Computed values

Q: What does DFT-HSE06 give for F on C's site next to a vacancy of C in 4H-SiC in P63mc (4H polytype, charge +2, spin 1/2, on the quasi-cubic site of C and the quasi-cubic site of C, about C1 symmetry, nucleus: C with 4 Si at 1.87 to 2.04 Å, 3.4 Å from the atom with the most spin, mean of 2 alike)?
A: The isotropic ¹³C hyperfine coupling a is 36.6 MHz, the axial ¹³C hyperfine coupling b (A∥ = a + 2b) is 4.20 MHz, the net spin on the atom (in its Voronoi cell) is 0.045 electrons, the net s spin on the atom (in its PAW sphere) is 0.006 electrons and the net p spin on the atom (in its PAW sphere) is 0.024 electrons.